formula; system; method; remark; result
atomic Cl adsorbed on α-quartz SiO2(10-10) with 7.6 vicinal silanols per nm²; coverage 0.76 per nm²; RPBE-D3//r²SCAN+rVV10; the same calculation in r2SCAN+rVV10 missed its lab check; "ΔE_ads (negative means binding) -0.38 eV; energy of adsorption from half an isolated Cl₂ molecule 0.91 eV"
amorphous InGaZnO4; O atom (neighbours Zn at 1.95 Å (which has 5 O), In at 2.07 Å (5 O), In at 2.08 Å (6 O)), defect-free, quenched sample 7, 1 eV broadening, energy scale calibrated to ZnO's measured peak; r²SCAN with a full core hole; "not checked against measurements; a learned potential made the glass"; "peak absorption cross section at the oxygen K edge (1st peak out of 5) 0.74 Mb; X-ray absorption cross-section σ at the 2nd of 5 O K-edge peaks 0.73 Mb; O K-edge XANES peak cross-section (peak 3 of 5) 0.75 Mb; O K-edge absorption cross section at the 4th of 5 peaks 0.59 Mb; O K-edge absorption cross section at the 5th of 5 peaks 0.36 Mb"